Calculated properties

mBEEF run on (100)-oriented orthorhombic Al5NiPtBa surface in Imm2, #44, 8.2 Å film (remark: doubtful: it includes the strain energy of another functional's geometry) finished: surface formation energy = 1.26 J/m²